We ran r²SCAN+rVV10 on Th3P4-type U3Sb4 and found that its absorption of a small sphere in water (400 to 700 nm) is 13 μm²/μm³ and its absorption of a small sphere in water (700 to 1350 nm) is 4.8 μm²/μm³.

We ran r2SCAN meta-GGA on C2 N1 Nb8 in C2/m, no. 12 and found that its absorption of a small sphere in water (400 to 700 nm) is 12 μm²/μm³ and its absorption of a small sphere in water (700 to 1350 nm) is 4.2 μm²/μm³.

We ran r2SCAN meta-GGA on Ca2 Pt1 Si3 in Fmmm, no. 69 and found that its absorption of a small sphere in water (400 to 700 nm) is 12 μm²/μm³ and its absorption of a small sphere in water (700 to 1350 nm) is 8.5 μm²/μm³.

When La4Mg3Ga in P4/mmm is calculated with r2SCAN meta-GGA, the absorption of a small sphere in water (400 to 700 nm) is 18 μm²/μm³ and the absorption of a small sphere in water (700 to 1350 nm) is 4.8 μm²/μm³.

When Al1 Co1 Pa1 in P-62m, no. 189 is calculated with r2SCAN meta-GGA, the absorption of a small sphere in water (400 to 700 nm) is 9.3 μm²/μm³ and the absorption of a small sphere in water (700 to 1350 nm) is 3.7 μm²/μm³.

When Al8 Mg1 Pt6 in R-3, no. 148 is calculated with r2SCAN meta-GGA, the absorption of a small sphere in water (400 to 700 nm) is 18 μm²/μm³ and the absorption of a small sphere in water (700 to 1350 nm) is 8.4 μm²/μm³.

We ran r2SCAN meta-GGA on Ge2 La1 Ru1 Sc1 in I-4m2, no. 119 and found that its absorption of a small sphere in water (400 to 700 nm) is 13 μm²/μm³ and its absorption of a small sphere in water (700 to 1350 nm) is 4.8 μm²/μm³.

We ran r2SCAN meta-GGA on Al4 Mg1 Ni1 in Cmcm, no. 63 and found that its absorption of a small sphere in water (400 to 700 nm) is 9.5 μm²/μm³ and its absorption of a small sphere in water (700 to 1350 nm) is 3.1 μm²/μm³.

When Al4 Co3 Pt1 in P4/mmm, no. 123 is calculated with r2SCAN meta-GGA, the absorption of a small sphere in water (400 to 700 nm) is 17 μm²/μm³ and the absorption of a small sphere in water (700 to 1350 nm) is 7.4 μm²/μm³.

We ran r2SCAN meta-GGA on Ca4Al5 in P63/mmc and found that its absorption of a small sphere in water (400 to 700 nm) is 18 μm²/μm³ and its absorption of a small sphere in water (700 to 1350 nm) is 5.1 μm²/μm³.

We ran r2SCAN meta-GGA on Ag1 Ta3 in Cmmm, no. 65 and found that its absorption of a small sphere in water (400 to 700 nm) is 17 μm²/μm³ and its absorption of a small sphere in water (700 to 1350 nm) is 3.5 μm²/μm³.

When Sr2Rh4ZnSn3 in P-4m2 is calculated with r2SCAN meta-GGA, the absorption of a small sphere in water (400 to 700 nm) is 24 μm²/μm³ and the absorption of a small sphere in water (700 to 1350 nm) is 5.8 μm²/μm³.

We ran r2SCAN meta-GGA on Ir2HfSn in P63/mmc and found that its absorption of a small sphere in water (400 to 700 nm) is 10 μm²/μm³ and its absorption of a small sphere in water (700 to 1350 nm) is 7.3 μm²/μm³.

We ran r2SCAN meta-GGA on Au6 In1 Mg1 in I4/mmm, no. 139 and found that its absorption of a small sphere in water (400 to 700 nm) is 25 μm²/μm³ and its absorption of a small sphere in water (700 to 1350 nm) is 2.1 μm²/μm³.

When Al1 Co1 Ta1 in P-62m, no. 189 is calculated with r2SCAN meta-GGA, the absorption of a small sphere in water (400 to 700 nm) is 8.7 μm²/μm³ and the absorption of a small sphere in water (700 to 1350 nm) is 2.3 μm²/μm³.

When Ag1 Sb2 Zr6 in P-62m, no. 189 is calculated with r2SCAN meta-GGA, the absorption of a small sphere in water (400 to 700 nm) is 16 μm²/μm³ and the absorption of a small sphere in water (700 to 1350 nm) is 4.7 μm²/μm³.

We ran r2SCAN meta-GGA on Ag5 Cu3 in P4mm, no. 99 and found that its absorption of a small sphere in water (400 to 700 nm) is 35 μm²/μm³ and its absorption of a small sphere in water (700 to 1350 nm) is 0.60 μm²/μm³.

We ran r2SCAN meta-GGA on Ga2 La8 Si1 in C2/m, no. 12 and found that its absorption of a small sphere in water (400 to 700 nm) is 14 μm²/μm³ and its absorption of a small sphere in water (700 to 1350 nm) is 4.1 μm²/μm³.

We ran r2SCAN meta-GGA on Y4ZnN2S in P-6m2 and found that its absorption of a small sphere in water (400 to 700 nm) is 22 μm²/μm³ and its absorption of a small sphere in water (700 to 1350 nm) is 11 μm²/μm³.

When LuPt2Be in Cmcm is calculated with r2SCAN meta-GGA, the absorption of a small sphere in water (400 to 700 nm) is 16 μm²/μm³ and the absorption of a small sphere in water (700 to 1350 nm) is 5.0 μm²/μm³.

When MoFe5 in F-43m is calculated with r2SCAN meta-GGA, the absorption of a small sphere in water (400 to 700 nm) is 11 μm²/μm³ and the absorption of a small sphere in water (700 to 1350 nm) is 3.8 μm²/μm³.

We ran r2SCAN meta-GGA on MgPt5Sb in P4/mmm and found that its absorption of a small sphere in water (400 to 700 nm) is 11 μm²/μm³ and its absorption of a small sphere in water (700 to 1350 nm) is 3.0 μm²/μm³.

When Au1 Ni2 Pt1 in P4/mmm, no. 123 is calculated with r2SCAN meta-GGA, the absorption of a small sphere in water (400 to 700 nm) is 17 μm²/μm³ and the absorption of a small sphere in water (700 to 1350 nm) is 3.1 μm²/μm³.

We ran r2SCAN meta-GGA on L12 Pt3Sn in Pm-3m and found that its absorption of a small sphere in water (400 to 700 nm) is 9.5 μm²/μm³ and its absorption of a small sphere in water (700 to 1350 nm) is 1.9 μm²/μm³.